Calculated properties

C3N3P2Ti8 (space group P-3m1), point defect S_P, with 25% sulfur | HSE | electronic DOS in a window of about ±0.4 eV centered on the Fermi energy 0.231 states/eV per atom
AlAu5 (space group P-62m), neutral point defect v_Al, 36-atom supercell, Au-rich conditions | HSE (remark: doubtful: it includes the strain energy of another functional's geometry) | ΔEf 0.6 eV
PtSbSe (space group Pmn21), (010) surface, 15.5 Å film | BEEF-vdW | E_vac − EF 4.5 eV
rock-salt HfN (space group Fm-3m), Pt substituting for Hf, 1 in 16 | GGA-PBEsol (remark: doubtful) | energy of substitution 5.4 eV